{"formula": "BaNi2TeO6", "sg": "P-31m", "xc": "r2SCAN+U", "enthalpy of formation [eV per atom]": -1.7}
{"formula": "CsCoMnO4 (cesium cobalt manganese oxide)", "sg": "I-4, no. 82", "xc": "DFT (PBE)", "enthalpy of formation [eV per atom]": -1.5}
{"formula": "SrPd2Ge (strontium palladium germanide)", "sg": "R-3m, no. 166", "xc": "r2SCAN meta-GGA", "enthalpy of formation [eV per atom]": -0.7}
{"formula": "Y2Ni3B6 (yttrium nickel boride)", "sg": "Cmmm, no. 65", "xc": "DFT (PBE)", "enthalpy of formation [eV per atom]": -0.6}
{"formula": "RbTiF4", "sg": "P4/mmm", "xc": "r2SCAN+rVV10", "enthalpy of formation [eV per atom]": -3.5}
{"formula": "TlMnCrTe2 (thallium manganese chromium telluride)", "sg": "I-4m2, no. 119", "xc": "r2SCAN meta-GGA", "enthalpy of formation [eV per atom]": -0.4}
{"formula": "Rb2KAuSe2", "sg": "R3m", "xc": "r2SCAN+rVV10", "enthalpy of formation [eV per atom]": -1.1}
{"formula": "As4Se2S2", "sg": "C2/c", "xc": "r2SCAN+rVV10", "enthalpy of formation [eV per atom]": -0.1}
{"formula": "PbSnO3", "sg": "R-3", "xc": "r2SCAN meta-GGA", "enthalpy of formation [eV per atom]": -1.6}
{"formula": "intermetallic Y12Ni5Al2", "sg": "Imm2, no. 44", "xc": "r2SCAN meta-GGA", "enthalpy of formation [eV per atom]": -0.3}
{"formula": "Ca2PH", "sg": "R-3m, no. 166", "xc": "DFT (PBE)", "enthalpy of formation [eV per atom]": -0.8}
{"formula": "Hf6O9N2", "sg": "P1, no. 1", "xc": "DFT (PBE)", "enthalpy of formation [eV per atom]": -3.0}
{"formula": "BiSc3O4Cl4", "sg": "P4mm, no. 99", "xc": "r2SCAN+rVV10", "enthalpy of formation [eV per atom]": -2.8}
{"formula": "KPd2O3 (potassium palladium oxide)", "sg": "R-3m, no. 166", "xc": "r2SCAN+rVV10", "enthalpy of formation [eV per atom]": -0.9}
{"formula": "Sr5Cu2F12 (strontium copper fluoride)", "sg": "C2/m, no. 12", "xc": "r2SCAN+rVV10", "enthalpy of formation [eV per atom]": -3.6}
{"formula": "Rb3YCl6 (rubidium yttrium chloride)", "sg": "R-3c, no. 167", "xc": "HSE06 hybrid DFT", "enthalpy of formation [eV per atom]": -2.3}
{"formula": "tantalum oxytrifluoride", "sg": "Cmcm, no. 63", "xc": "DFT (PBE)", "enthalpy of formation [eV per atom]": -3.2}
{"formula": "YTiGe (yttrium titanium germanide)", "sg": "P4/nmm, no. 129", "xc": "r2SCAN meta-GGA", "enthalpy of formation [eV per atom]": -0.8}
{"formula": "Cu2ZnTcO6 (copper zinc technetium oxide)", "sg": "P1, no. 1", "xc": "r2SCAN+rVV10", "enthalpy of formation [eV per atom]": -1.2}
{"formula": "Ca2CO2F4", "sg": "Cmc21", "xc": "DFT (PBE)", "enthalpy of formation [eV per atom]": -3.0}
{"formula": "Li3Fe3Sb2O12", "sg": "P1, no. 1", "xc": "r2SCAN meta-GGA", "enthalpy of formation [eV per atom]": -1.7}
{"formula": "TmMgAg4", "sg": "F-43m", "xc": "r2SCAN meta-GGA", "enthalpy of formation [eV per atom]": -0.2}
{"formula": "CuRhTiO4", "sg": "Imma", "xc": "r2SCAN meta-GGA", "enthalpy of formation [eV per atom]": -1.8}
{"formula": "intermetallic Zr2Al", "sg": "Cmmm, no. 65", "xc": "r2SCAN meta-GGA", "enthalpy of formation [eV per atom]": -0.3}